Formula, Space group, System, Theory, Density of states within about 0.4 eV of the Fermi level [states/eV per atom]
tetragonal La8RhGe5 (lanthanum rhodium germanide), "I-4, #82", "Rh_La[0] (9-fold site), 28-atom supercell", TM, 0.677
trigonal Ni1 P2 Si1, "P3m1, #156", "Sb_Si, 1 in every 9 substituted", r²SCAN+rVV10, 0.356